Computed values

formula & case & method & remark & result \\
\hline
amorphous SiO2 with 4.1 OH/nm² & reaction [C2H3O2]* + WF6 → F* + [C2H3O2]WF5 at a full inhibitor layer of acetic acid (bound by AcOH + OH* → C2H3O2* + H2O; 3.4 per nm²), surface cell area 1.45 nm², p = 10 Pa & transition-state theory on r²SCAN+rVV10 & not checked against measurements; an unconfirmed saddle; one patch of a glass that a learned potential made; the slab has a lower form; with estimated vibrations & Arrhenius activation energy for reaction from the adsorbed state (400 °C) 1.20 eV; log10 A (s⁻¹), reaction from the adsorbed state, 400 °C 10.6; log10(k/s⁻¹) from the adsorbed state at 400 °C 1.7; log10 kr (reverse reaction, kr in s⁻¹) at 400 °C -1.6; log10 of the reactive sticking coefficient at 400 °C -11.5 \\
amorphous Ta2O5 with 4.7 OH/nm² & reaction O-H* + MoO2Cl2 → O-MoO2Cl* + HCl at a full inhibitor layer of butylphosphonic acid (bound by BuPO3H2 + OH* → PC4H10O3* + H2O; 4.7 per nm²), less one molecule per cell,, surface cell area 1.27 nm², p = 10 Pa & transition-state theory on ωB97M-V//r²SCAN+rVV10 & not checked against measurements; one patch of a glass that a learned potential made; the reference layer relaxed to a lower form; the slab has a lower form; with estimated vibrations & Arrhenius activation energy for reaction from the adsorbed state (400 °C) 2.06 eV; log10(k/s⁻¹) from the adsorbed state at 400 °C -2.2; log10 kr (reverse reaction, kr in s⁻¹) at 400 °C 6.5; log10 of the reactive sticking coefficient at 400 °C -10.5 \\
clean Cu(111) & reaction [C4H10N]* + Hf(NMe2)4 → NMe2* + [C4H10N]Hf(NMe2)3 (Hf(NMe2)4 = tetrakis(dimethylamido)hafnium) at a full inhibitor layer of butylamine (bound by BuNH2 → C4H10N* + ½ H2; 6.1 per nm²), surface cell area 1.48 nm², p = 10 Pa & transition-state theory on rev-vdW-DF2//r²SCAN+rVV10 & not checked against measurements; a surface atom is drawn up, over an unknown barrier; an inhibitor lifts off the surface, over an unknown barrier; from a constrained structure, not a true saddle; includes a rearrangement of the surface; the top may be a constrained point on the way into the layer; with estimated vibrations & Arrhenius activation energy for reaction from the adsorbed state (250 °C) 2.97 eV; log10(k/s⁻¹) from the adsorbed state at 250 °C -18.7; log10 of the reactive sticking coefficient at 250 °C -35.0 \\
clean Ru(0001) & reaction RuCpEt(CO)2 → C9H9O2Ru* + H* (by C-H scission; RuCpEt(CO)2 = dicarbonyl(cyclopentadienyl)(ethyl)ruthenium) at a full inhibitor layer of butanethiol (bound by BuSH → C4H9S* + ½ H2; 5.7 per nm²), less one molecule per cell,, surface cell area 1.57 nm², p = 10 Pa & transition-state theory on rev-vdW-DF2//r²SCAN+rVV10 & not checked against measurements; an unconfirmed saddle; with estimated vibrations & Arrhenius activation energy for reaction from the adsorbed state (250 °C) 1.39 eV; log10(k/s⁻¹) from the adsorbed state at 250 °C -2.4; log10 kr (reverse reaction, kr in s⁻¹) at 250 °C 5.9; log10 of the reactive sticking coefficient at 250 °C -16.3 \\
hydroxylated m-ZrO2(-111), bridging OH coverage 4.5 nm⁻² & reaction O-H* + MoO2Cl2 → O-MoO2Cl* + HCl at a full inhibitor layer of bis(dimethylamino)dimethylsilane (bound by SiMe2(NMe2)2 + H* → SiC4H12N* + C2H7N; 2.3 per nm²), less one molecule per cell,, surface cell area 1.33 nm², p = 10 Pa & transition-state theory on r²SCAN+rVV10 & not checked against measurements; from a constrained structure, not a true saddle; the true top may be higher; with estimated vibrations & Arrhenius activation energy for reaction from the adsorbed state (400 °C) 0.69 eV; log10 A (s⁻¹), reaction from the adsorbed state, 400 °C 13.2; log10(k/s⁻¹) from the adsorbed state at 400 °C 8.1; log10 kr (reverse reaction, kr in s⁻¹) at 400 °C 9.1; log10 of the reactive sticking coefficient at 400 °C 0.0 \\
TiN(111), with a full layer of O in the places of the next N, and H on one O in three, carrying the product of O-H* + MoO2Cl2 → O-MoO2Cl* + HCl & reaction MoO2Cl* + H2 → MoHO2* + HCl, surface cell area 0.93 nm², p = 10 Pa & transition-state theory on optB88-vdW//r²SCAN+rVV10 & not checked against measurements; a structure isn't fully relaxed; includes a surface proton's move; with estimated vibrations & Arrhenius activation energy for reaction from the adsorbed state (250 °C) 1.48 eV; log10(k/s⁻¹) from the adsorbed state at 250 °C -2.4 \\
clean W(110) & reaction Hf(MeCp)2Me(OMe) → C14H19HfO* + H* (by C-H scission; Hf(MeCp)2Me(OMe) = methoxo(methyl)bis(methylcyclopentadienyl)hafnium) at a full inhibitor layer of aniline (bound by aniline → C6H6N* + ½ H2; 2.0 per nm²), surface cell area 1.48 nm², p = 10 Pa & transition-state theory on optB88-vdW//r²SCAN+rVV10 & not checked against measurements; with estimated vibrations & Arrhenius activation energy for reaction from the adsorbed state (250 °C) 0.61 eV; log10(k/s⁻¹) from the adsorbed state at 250 °C 4.8; log10 kr (reverse reaction, kr in s⁻¹) at 250 °C 7.1; log10 of the reactive sticking coefficient at 250 °C -3.5 \\
a-Si3N4 slab terminated by NH2 (4.3 nm⁻²) and NH (4.3 nm⁻²) & reaction N-H* + HfCl4 → N-HfCl3* + HCl at a full inhibitor layer of dichlorodimethylsilane (bound by SiMe2Cl2 + H* → SiC2H6Cl* + HCl; 2.6 per nm²), less one molecule per cell,, surface cell area 1.16 nm², p = 10 Pa & transition-state theory on rev-vdW-DF2//r²SCAN+rVV10 & not checked against measurements; from a constrained structure, not a true saddle; its edge-sharing tetrahedra may be unusually reactive; one patch of a glass that a learned potential made; the products lie above the transition state; the slab has a lower form; with estimated vibrations & Arrhenius activation energy for reaction from the adsorbed state (250 °C) 1.06 eV; log10(k/s⁻¹) from the adsorbed state at 250 °C 2.9; log10 of the reactive sticking coefficient at 250 °C -3.0 \\
amorphous MoO3 with 4.1 OH/nm² (model of the native oxide on Mo) & reaction O-H* + MoO2Cl2 → O-MoO2Cl* + HCl at a full inhibitor layer of aniline (bound by aniline + OH* → C6H6N* + H2O; 2.7 per nm²), less one molecule per cell,, surface cell area 1.46 nm², p = 10 Pa & transition-state theory on rev-vdW-DF2//r²SCAN+rVV10 & not checked against measurements; a structure isn't fully relaxed; from a constrained structure, not a true saddle; one patch of a glass that a learned potential made; with estimated vibrations & Arrhenius activation energy for reaction from the adsorbed state (400 °C) 0.86 eV; log10(k/s⁻¹) from the adsorbed state at 400 °C 6.8; log10 kr (reverse reaction, kr in s⁻¹) at 400 °C 9.3 \\
amorphous Al2O3 with 7.2 OH/nm² & reaction O-H* + MoCl5 → O-MoCl4* + HCl at a full inhibitor layer of hexafluoroacetylacetone (enol) (bound by Hhfac + OH* → C5HO2F6* + H2O; 2.7 per nm²), less one molecule per cell,, surface cell area 1.11 nm², p = 10 Pa & transition-state theory on rev-vdW-DF2//r²SCAN+rVV10 & not checked against measurements; one patch of a glass that a learned potential made; the slab has a lower form; with estimated vibrations & Arrhenius activation energy for reaction from the adsorbed state (400 °C) 0.62 eV; log10(k/s⁻¹) from the adsorbed state at 400 °C 8.5; log10 of the reactive sticking coefficient at 400 °C -6.8 \\
amorphous HfO2 with 6.7 OH per nm², carrying the product of O-H* + RuO4 → O-RuO3(OH)* & reaction RuO3(OH)* + H2 → (RuO3(OH)·H2)* (with its H-H bond parted), 1.19 nm² cell, gas at 10 Pa & transition-state theory on rev-vdW-DF2//r²SCAN+rVV10 & not checked against measurements; one patch of a glass that a learned potential made & Arrhenius activation energy for reaction from the adsorbed state (250 °C) 0.17 eV; log10(k/s⁻¹) from the adsorbed state at 250 °C 9.1; log10 kr (reverse reaction, kr in s⁻¹) at 250 °C -14.7; log10 of the reactive sticking coefficient at 250 °C -3.3 \\
amorphous TiO2 with 4.1 OH per nm² & reaction O-H* + Ru(EtCp)2 → O-Ru(EtCp)* + EtCpH (Ru(EtCp)2 = bis(ethylcyclopentadienyl)ruthenium) at a full inhibitor layer of (dimethylamino)trimethylsilane (bound by SiMe3(NMe2) + H* → SiC3H9* + C2H7N; 3.4 per nm²), less one molecule per cell,, 1.46 nm² cell, gas at 10 Pa & transition-state theory on HSE06-D3(BJ)//r²SCAN+rVV10 & not checked against measurements; one patch of a glass that a learned potential made; with estimated vibrations & Arrhenius activation energy for reaction from the adsorbed state (250 °C) 2.28 eV; log10(k/s⁻¹) from the adsorbed state at 250 °C -9.3; log10 kr (reverse reaction, kr in s⁻¹) at 250 °C 3.9; −kB d ln k_des/d(1/T) of the gaseous product at 250 °C 1.13 eV; log10(k_des/s⁻¹) of the gaseous product at 250 °C 7.4; log10 of the reactive sticking coefficient at 250 °C -18.6 \\
amorphous WO3 with 4.1 OH per nm² (a model of tungsten's native oxide) & reaction OH* + EtOH → OEt* + H2O (EtOH = ethanol), 1.46 nm² cell, gas at 10 Pa & transition-state theory on r²SCAN+rVV10 & this method missed its lab check on sticking probabilities; one patch of a glass that a learned potential made & Arrhenius activation energy for reaction from the adsorbed state (250 °C) 1.33 eV; log10 A (s⁻¹), reaction from the adsorbed state, 250 °C 13.1; log10(k/s⁻¹) from the adsorbed state at 250 °C 0.2; log10 kr (reverse reaction, kr in s⁻¹) at 250 °C 9.0; log10 of the reactive sticking coefficient at 250 °C -9.0 \\
clean Mo(110) & reaction acetone → C3H5O* + H* (by C-H scission), surface cell area 1.12 nm², p = 10 Pa & transition-state theory on r²SCAN+rVV10 & this method missed its lab check on sticking probabilities; the adsorbed molecule has a nearly broken bond & Arrhenius activation energy for reaction from the adsorbed state (250 °C) 0.30 eV; log10 A (s⁻¹), reaction from the adsorbed state, 250 °C 12.8; log10(k/s⁻¹) from the adsorbed state at 250 °C 9.9 \\
clean Co(0001) & reaction CoCp2 → Co(C5H5)* + C5H5* (CoCp2 = bis(cyclopentadienyl)cobalt), surface cell area 0.84 nm², p = 10 Pa & transition-state theory on optB88-vdW//r²SCAN+rVV10 & r2SCAN+rVV10 missed its lab check on sticking probabilities; crowded by its periodic images; from a constrained structure, not a true saddle; the adsorbed molecule has a nearly broken bond; with estimated vibrations & Arrhenius activation energy for reaction from the adsorbed state (250 °C) 0.64 eV; log10(k/s⁻¹) from the adsorbed state at 250 °C 6.8 \\
AlN(0001), with NH2 on three in four of the top Al atoms and NH3 on the rest & reaction N-H* + MoO2(acac)2 → N-MoO(OH)(acac)2* (MoO2(acac)2 = bis(acetylacetonato)dioxomolybdenum), 1.00 nm² cell, gas at 10 Pa & transition-state theory on r²SCAN+rVV10 & this method missed its lab check on sticking probabilities; a higher saddle may lie on the way; crowded by its periodic images; other bonds change too; the polar slab has an unscreened field; with estimated vibrations & Arrhenius activation energy for reaction from the adsorbed state (250 °C) 1.23 eV; log10 A (s⁻¹), reaction from the adsorbed state, 250 °C 11.1; log10(k/s⁻¹) from the adsorbed state at 250 °C -0.8; log10 kr (reverse reaction, kr in s⁻¹) at 250 °C 4.7; log10 of the one-way (forward) rate per site in s⁻¹ at 250 °C, with no reverse reaction -6.8 \\
2×1-reconstructed Si(100) with both atoms of each dimer terminated by one H apiece & reaction [C4H9O3P]H* + MoCl5 → [C4H9O3P]MoCl4* + HCl at a full inhibitor layer of butylphosphonic acid (bound by BuPO3H2 + H* → PC4H10O3* + H2; 5.1 per nm²), surface cell area 1.18 nm², p = 10 Pa & transition-state theory on r²SCAN+rVV10 & not checked against measurements; from a constrained structure, not a true saddle; its electronic state is in doubt; the true top may be higher; with estimated vibrations & Arrhenius activation energy for reaction from the adsorbed state (400 °C) 2.16 eV; log10 A (s⁻¹), reaction from the adsorbed state, 400 °C 12.7; log10(k/s⁻¹) from the adsorbed state at 400 °C -3.4; log10 of the reactive sticking coefficient at 400 °C -15.5 \\
Cu2O(100) with 5.6 bridging OH per nm² (a model of copper's native oxide) & reaction Ru(EtCp)2 → C14H17Ru* + H* (by C-H scission, and then H2O leaves to the gas; Ru(EtCp)2 = bis(ethylcyclopentadienyl)ruthenium) at a full inhibitor layer of ethanol (bound by EtOH + OH* → C2H5O* + H2O; 5.6 per nm²), less one molecule per cell,, 1.43 nm² cell, gas at 10 Pa & transition-state theory on r²SCAN+rVV10 & not checked against measurements; from a constrained structure, not a true saddle; the highest top is that of the by-product's leaving; with estimated vibrations & Arrhenius activation energy for reaction from the adsorbed state (250 °C) 1.76 eV; log10 A (s⁻¹), reaction from the adsorbed state, 250 °C 14.0; log10(k/s⁻¹) from the adsorbed state at 250 °C -2.9; log10 of the reactive sticking coefficient at 250 °C -14.8 \\
Si0.5Ge0.5(100)-(2×1), with one Cl on each dimer atom & reaction Cl* + SiH4 → H* + SiH3Cl, 1.22 nm² cell, gas at 10 Pa & transition-state theory on rev-vdW-DF2//r²SCAN+rVV10 & this method missed its lab check on sticking probabilities; one random arrangement of the alloy & Arrhenius activation energy for reaction from the adsorbed state (250 °C) 1.20 eV; log10(k/s⁻¹) from the adsorbed state at 250 °C -1.0; log10 kr (reverse reaction, kr in s⁻¹) at 250 °C 1.3; log10 of the reactive sticking coefficient at 250 °C -13.8 \\